Simulation summary

According to DD-PBE0 on HSE06 geometries, Na on the Ga site in gallium nitride (GaN) (charge +1, spin 3/2, about C3v symmetry, nucleus: Ga with 4 N at 1.92 to 1.96 Å, 1.96 Å from the atom with the most spin, mean of 3 alike) (remark: the isotropic part lacks core polarization) has a ⁶⁹Ga isotropic hyperfine coupling of -29.8 MHz and a ⁶⁹Ga anisotropic hyperfine parameter b (A∥ = a + 2b) of 0.91 MHz.
According to r2SCAN on HSE06 geometries, Zn on the Ga site in β-gallium(III) oxide (No. 12) (charge +1, spin 1, on the Ga site with 4 O at a mean 1.84 Å, about Cs symmetry, nucleus: Ga with 6 O at 1.92 to 2.06 Å, 2.04 Å from the atom with the most spin, mean of 2 alike) (remark: the isotropic part lacks core polarization; in a test radical the isotropic part was over 25% off the all-electron value) has a ⁶⁹Ga isotropic hyperfine coupling of -24.6 MHz and a ⁶⁹Ga anisotropic hyperfine parameter b (A∥ = a + 2b) of 0.18 MHz.
At the PBEsol on HSE06 geometries level, Zn on Ga's site next to Zn on Ga's site in InGaZnO4 (P2/m) (Ga and Zn ordered in rows, charge +1, spin 3/2, about Cs symmetry, nucleus: Ga with 5 O at 1.84 to 2.15 Å, 3.97 Å from the atom with the most spin, mean of 2 alike) (remark: a mean over unlike nuclei or directions; the isotropic part lacks core polarization) shows a ⁶⁹Ga isotropic hyperfine coupling of -13.4 MHz and a ⁶⁹Ga anisotropic hyperfine parameter b (A∥ = a + 2b) of -0.05 MHz.
At the PBEsol on HSE06 geometries level, P on the Ga site in gallium arsenide (GaAs) (charge +1, spin 1/2, about C3v symmetry, nucleus: Ga with 4 As at 2.44 to 2.49 Å, 2.49 Å from the atom with the most spin, mean of 3 alike) (remark: rough, as it's sensitive to the k-mesh; the isotropic part lacks core polarization) shows a ⁶⁹Ga isotropic hyperfine coupling of -11.6 MHz and a ⁶⁹Ga anisotropic hyperfine parameter b (A∥ = a + 2b) of 0.38 MHz.